trigonal Pt₂SSeTe₂ [No. 156], two-dimensional (2D) nanosheet, 3 ML by PBE+D3(BJ) (remark: doubtful) -> work function 4.97 eV